Crystal & Case & Functional & Remark & Energy of the heaped or upright form less the flat-lying form [eV] \\
\hline
a 3-atom Ag cluster on Ag(111) & unreacted with the surface & r²SCAN+rVV10 & this method missed its lab check & 0.81 \\
Ru4 cluster on Pt(111) & no reaction with the surface & RPBE & the same calculation in r2SCAN+rVV10 missed its lab check & 0.90 \\
Ta4 cluster on Ir(111) & no reaction with the surface & RPBE & the same calculation in r2SCAN+rVV10 missed its lab check; rests on an intact structure that is metastable against reacting with the surface & 1.06 \\
cluster of 5 Sn atoms on adsorbate-free Si(100) in the p(2×2) buckled-dimer reconstruction & no reaction with the surface & r²SCAN+rVV10 & this method missed its lab check; the flat form isn't level & 1.48 \\
adsorbed molybdenum cluster of 6 atoms on single-layer MoSe2 & no reaction with the surface & HSE06+D3(BJ)//r²SCAN+rVV10 & the same calculation in r2SCAN+rVV10 missed its lab check; rests on an intact structure that is metastable against reacting with the surface & -1.33 \\
a 4-atom Mo cluster on α-cristobalite SiO2(101) with 4.9 Si-CH3 per nm² & unreacted with the surface & HSE06+D3(BJ)//r²SCAN+rVV10 & the same calculation in r2SCAN+rVV10 missed its lab check & -0.39 \\
adsorbed nickel cluster of 5 atoms on single-layer MoS2 & no reaction with the surface & rev-vdW-DF2 & the same calculation in r2SCAN+rVV10 missed its lab check & 0.56 \\
5-atom Cu cluster on the bare (001) surface of tetragonal, β-Mo2N-type W2N & no reaction with the surface & GGA-PBEsol & the same calculation in r2SCAN+rVV10 missed its lab check; a much lower form may have been missed; the surface is metastable, as it has a lower form & 2.89 \\
Ni_6/(2×2)-O/Ru(0001) (θ_O = 0.25 ML, O at hcp sites) & no reaction with the surface & r²SCAN+rVV10 & this method missed its lab check; a larger cell may hold a lower, longer shape; rests on an intact structure that is metastable against reacting with the surface; the program warned about an electronic state; the slab's magnetism may be an artefact & 0.77 \\
a 6-atom In cluster on bare monoclinic HfO2(-111) & unreacted with the surface & HSE06+D3(BJ)//r²SCAN+rVV10 & the same calculation in r2SCAN+rVV10 missed its lab check; a larger cell may hold a lower, longer shape; the program warned about an electronic state; the flat form isn't level & 0.16 \\
Cu6 cluster adsorbed on clean alpha-MoO3(010) & no reaction with the surface & HSE06+D3(BJ)//r²SCAN+rVV10 & the same calculation in r2SCAN+rVV10 missed its lab check; may include a change of the surface itself; the program warned about an electronic state & -0.10 \\
a 5-atom Mo cluster on β-Si3N4(10-10) with 4.5 NH2 and 4.5 NH per nm² & unreacted with the surface & r²SCAN+rVV10 & this method missed its lab check; the flat form isn't level & -2.19 \\
a 4-atom Ag cluster on monolayer 1T-HfS2 & unreacted with the surface & GGA-PBEsol & the same calculation in r2SCAN+rVV10 missed its lab check & -0.75 \\
a 2-atom Re cluster on monolayer WSe2 & unreacted with the surface & rev-vdW-DF2 & the same calculation in r2SCAN+rVV10 missed its lab check; rests on an intact structure that is metastable against reacting with the surface & -0.55 \\
Pd6 cluster adsorbed on clean alpha-Al2O3(0001) & no reaction with the surface & GGA-PBEsol & the same calculation in r2SCAN+rVV10 missed its lab check; the flat form isn't level & -0.09 \\
W4 cluster on Al(111) & no reaction with the surface & r²SCAN+rVV10 & this method missed its lab check; rests on an intact structure that is metastable against reacting with the surface & 1.04 \\